Simulation summary

compound  case  functional  remark  result
α-cristobalite SiO2(101) with 4.9 single silanols per nm²  etch step (*O)3SiCl + HF(g) + H2O(g) → (*O)2SiClF + *OH + H2O(g) (HF breaking the Si-O back bond, with H2O as the proton's relay), 1.63 nm² cell  r²SCAN+rVV10  -  ZPE correction to the activation energy from the adsorbed state 0.02 eV; change in zero-point energy from the separated reactants to the transition state 0.20 eV; zero-point energy correction to the co-adsorption energy of the two reactant molecules 0.18 eV; ZPE correction to the reaction energy (separated reactants → separated products) 0.11 eV
stepped 4H-SiC(000-1) surface with bilayer steps, H-terminated except at the reaction site  reaction N2(g) → N2* (addition to dangling bonds; one N atom bonds to each site) at two neighbouring atoms of a step's edge (bare Si and bare Si), 2.62 nm² cell  ωB97M-V//r²SCAN+rVV10  r2SCAN+rVV10 missed its lab check on barriers; a spin crossing wasn't calculated; a structure isn't fully relaxed; its electronic state is in doubt  apparent activation energy (TS relative to the separated reactants) 0.24 eV